Computed values

- hydroxylated α-Al$_2$O$_3$(0001) surface with 15.3 bridging OH groups per nm², band of the O-H stretch of OH bonded to two Al (one mode per cell) at the reacting site after the step O-SiMe3* + Al2Me6 → O-Al2Me5* + SiMe4 (earlier: SiMe3(NMe2) binds at O-H and loses NMe2 as HNMe2), 1.4 nm² cell: PBEsol (remark: the product may have lower forms) mean length of the stretching bonds 0.968 Å
- amorphous oxide of In and Zn in the atomic ratio 1:5, Zn atom (neighbours O at 1.85, 1.88 and 1.89 Å; nearest metal Zn at 2.88 Å; 2.35 Å from the defect) at an O vacancy (charge +2; the missing O was bonded to 1 In and 2 Zn; nearest metals In at 2.1 Å, Zn at 2.3 Å, Zn at 2.4 Å, Zn at 3.1 Å and Zn at 3.1 Å): LAK on r2SCAN geometries (remark: such values missed their lab check; a learned potential made the glass) quadrupole coupling C_Q of ⁶⁷Zn 59.5 MHz, field-gradient asymmetry η 0.17